Calculated properties

Calculations on an O atom (neighbours Zn at 1.91 Å (which has 4 O), Zn at 1.92 Å (5 O), In at 2.03 Å (5 O)) in amorphous InGaZnO4 (cooled at 270 K/ps) (defect-free, quenched sample 3, 1 eV broadening, energy scale calibrated to ZnO's measured peak) with r2SCAN with half a core hole (remark: such values missed their lab check; a learned potential made the glass) yield an onset of the O K-edge absorption (where the cross-section reaches 0.25 Mb) of 531.18 eV, a centroid of the O K-edge absorption (over 528 to 548 eV) of 538.85 eV, a peak energy of the O K-edge absorption (1st of 4 peaks) of 534.3 eV, a peak energy of the O K-edge absorption (2nd of 4 peaks) of 537.1 eV, a peak energy of the O K-edge absorption (3rd of 4 peaks) of 540.8 eV and a peak energy of the O K-edge absorption (4th of 4 peaks) of 543.1 eV.